In(IO3)2(OH)·H2O in P-1 by HSE06 => theoretical energy band gap 4.99 eV
BaLa2Ni in R3m by r²SCAN => fractional change in magnetic moment per fractional change in volume -0.23, bulk modulus (K) 18.8 GPa